DFT results

According to HSE06 at r2SCAN's lattice, the (Mg_Ga + Hᵢ) complex in wurtzite GaN (Cs-symmetric defect, net charge 0) has a bond length H-N (at the defect) of 1.026 Å and a distance H···N (to the nearest acceptor that the defect's H faces) of 2.249 Å.